Within DFT (PBEsol), P substituting for O (site 2 of 3) in CO2 (Ima2) (12.5% P) is found to have a total magnetic moment per cell of 1 Bohr magnetons and a largest atomic spin magnetic moment of 0.411 Bohr magnetons.